| crystal | symmetry | case | functional | volume [Å³/atom] |
|---|---|---|---|---|
| Hf2SeTe3 | P3m1 | - | PBE+D3(BJ) | 28 |
| In2Ga5N2Sb5 | Cm, no. 8 | - | PBE+D4 | 22 |
| Ta3CN2 | Pmm2 | -1.6% uniaxial strain along [100] | PBEsol | 11 |
| ordered Ba0.5Sr0.5TiO3 | Fm-3m, no. 225 | -1% strain applied along the [110] axis | PET-OMAD-S (machine-learned potential) | 12 |